{"formula": "bond-breaking step CH₃N(CH₂)CH₂CH(CH₃)O* → CH₃NCH₂CH(CH₃)O* + CH₂* on the Al/Cu-terminated (101) slab of θ-CuAl₂", "xc": "harmonic transition-state theory on r2SCAN+rVV10//rev-vdW-DF2", "remark": "the same calculation in rev-vdW-DF2 missed its lab check on barriers; the surface itself rearranges", "lg(k_fwd/s⁻¹) at 200 °C": 3.2, "lg(k_fwd/s⁻¹) at 300 °C": 5.1, "lg(k_fwd/s⁻¹) at 400 °C": 6.4}
{"formula": "reaction Si₂H₆* → SiH₃SiH₂* + H* on Si-terminated Mo₃Si(110) precovered with 3.7 PF₃ per nm²", "case": "simulation cell of 1.35 nm² in the surface plane", "xc": "harmonic transition-state theory on r2SCAN+rVV10//rev-vdW-DF2", "remark": "the same calculation in rev-vdW-DF2 missed its lab check on clean surfaces' barriers; the layer rearranges into a higher form than its reference, and a lower one may exist", "lg(k_fwd/s⁻¹) at 200 °C": 12.2, "lg(k_fwd/s⁻¹) at 300 °C": 12.4, "lg(k_fwd/s⁻¹) at 400 °C": 12.6, "log10 of the reverse rate constant in s⁻¹ at 300 °C, per site at unit coverages": 7.5, "log10 of the reactive uptake coefficient at 300 °C, excluding site blocking by the layer": 0.0}
{"formula": "decomposition of surface-bound (CH₃)₃CNH₂ to surface-bound CH₃C(CH₂)(CH₃)NH₂ and H on Ru(0001) with 2.9 coadsorbed PF₃ per nm²", "case": "simulation cell of 1.02 nm² in the surface plane", "xc": "harmonic transition-state theory on rev-vdW-DF2", "remark": "this method missed its lab check on clean surfaces' barriers; may be too fast, as any rise to the separated fragments isn't counted", "lg(k_fwd/s⁻¹) at 200 °C": 6.0, "lg(k_fwd/s⁻¹) at 300 °C": 7.1, "lg(k_fwd/s⁻¹) at 400 °C": 7.8}
{"formula": "reaction NiCp(NO)* → Ni(NO)* + (Cp)* on Ni/Si-terminated NiSi(111) precovered with 5.2 Cl per nm²", "case": "simulation cell of 1.16 nm² in the surface plane", "xc": "harmonic transition-state theory on r2SCAN+rVV10//rev-vdW-DF2", "remark": "the same calculation in rev-vdW-DF2 missed its lab check on clean surfaces' barriers; the layer rearranges into a higher form than its reference, and a lower one may exist; the saddle has no imaginary mode on a rigid slab; the surface itself rearranges; the search may have missed a lower arrangement of the layer; a lower path may have been missed; DFT didn't follow the whole path; may be too fast, as any rise to the separated fragments isn't counted", "lg(k_fwd/s⁻¹) at 200 °C": -10.4, "lg(k_fwd/s⁻¹) at 300 °C": -6.4, "lg(k_fwd/s⁻¹) at 400 °C": -3.6}